Calculated properties

Formula	Space group	System	Functional	Remark	Result
ZnO (zinc oxide)	-	copper substituting for zinc, charge +1, spin 1, about C1 symmetry, nucleus: Zn with 4 O at 1.95 to 2.04 Å, 3.27 Å from the atom with the most spin	PBEsol on HSE06 geometries	-	⁶⁷Zn quadrupolar coupling constant C$_{Q}$ 9.75 MHz; Voronoi spin population of the atom 0.010 electrons
InGaZnO4	P2/m	Hf on In's site next to a vacancy of Zn, Ga and Zn ordered in rows, charge 0, spin 1/2, on the In site with 6 O at a mean 2.19 Å, about C1 symmetry, nucleus: Zn with 4 O at 1.97 to 1.99 Å, 1.99 Å from the atom with the most spin	HSE06	this charge is never the stable one	⁶⁷Zn quadrupolar coupling constant C$_{Q}$ 10.4 MHz; electric field gradient asymmetry parameter 0.42; Voronoi spin population of the atom 0.001 electrons; l = 0 projected spin population in the atom's PAW sphere -0.004 electrons; N$_{p}$↑ − N$_{p}$↓ in the atom's PAW sphere -0.006 electrons; d-orbital spin population in the atom's PAW sphere 0.010 electrons
Si (silicon)	-	pair made of fluorine at an interstitial site and a substitutional zinc dopant, charge 0, spin 1/2, about Cs symmetry, nucleus: Zn with 1 F at 2.07 Å and 3 Si at 2.32 to 2.51 Å, part of the defect, 2.51 Å from the atom with the most spin	HSE06	-	⁶⁷Zn quadrupolar coupling constant C$_{Q}$ -48.9 MHz; electric field gradient asymmetry parameter 0.62; Voronoi spin population of the atom 0.129 electrons; l = 0 projected spin population in the atom's PAW sphere -0.004 electrons; N$_{p}$↑ − N$_{p}$↓ in the atom's PAW sphere 0.067 electrons; d-orbital spin population in the atom's PAW sphere 0.007 electrons